Calculated properties

[r2SCAN molecular dynamics] rearranged form of amorphous SiO2 with F, one impact of a neutral 25 eV Kr atom, incident along the normal, aimed at a point 0.1 Å from the highest Si atom, on a line that passes 0.89 Å from F 0.8 Å above the top and 0.10 Å from Si 0.4 Å below the top, slab at 0 K (remark: not checked against measurements; the total energy wasn't well conserved; one trajectory, not a mean; a learned potential made the glass): kinetic energy of the reflected Kr = 0.54 eV, share of its energy that the reflected Kr keeps = 2.1 %